Calculated properties

Q: What does r2SCAN+rVV10 give for C10H20ClNO3 in Cc, monoclinic?
A: The E_form is -0.36 eV/atom.